compound & space group & system & theory & remark & result \\
\hline
polar orthorhombic Hf0.5Zr0.5O2 (space group 29) with cation-site Be at 3.12% and compensating O vacancies on 1.56% of the O sublattice & - & (001) film at -2% biaxial strain, one quasi-random Zr16Hf15BeO63 cell, single domain, axis 1 the long one and 3 along the polarization as counted from fluorite & PBEsol & not checked against measurements & second-order elastic constant C44 83 GPa; second-order elastic constant C55 81 GPa; second-order elastic constant C66 124 GPa \\
wurtzite GaN & P63mc & interstitial Ni, charge +2, 2 unpaired electrons & HSE06 & - & smallest eigenvalue of the on-site force-constant matrix of Ni 10.7 eV/Å²; on-site force constant of Ni along the intermediate principal axis 17.4 eV/Å²; largest eigenvalue of the on-site force-constant matrix of Ni 17.4 eV/Å² \\
amorphous SiO2 surface with an OH density of 4.1 nm⁻² & - & full inhibitor layer of methoxytrimethylsilane (bound by SiMe3(OMe) + H* → SiC3H9* + CH4O), 1.45 nm² cell, 2.8 molecules per nm² & r²SCAN+rVV10 & one patch of a glass that a learned potential made; the slab has a lower form; this layer may not form & largest opening diameter after removal of the most weakly bound molecule 5.1 angstrom; vdW surface coverage fraction 0.79; diameter of the largest pinhole in the layer 3.2 angstrom; mean vertical distance from the surface to the molecules' topmost atoms 3.1 angstrom \\
[V(NH3)(H2O)5]³⁺(aq) & - & octahedral, triplet & B3LYP-D4/C-PCM with 12 explicit outer waters & - & mean vanadium–ammonia bond length 2.122 angstrom; V–water bond distance (avg.) 2.028 angstrom; number of H-bonds donated by the solute to the outer waters 11; number of hydrogen bonds accepted from outer-sphere water molecules 1 \\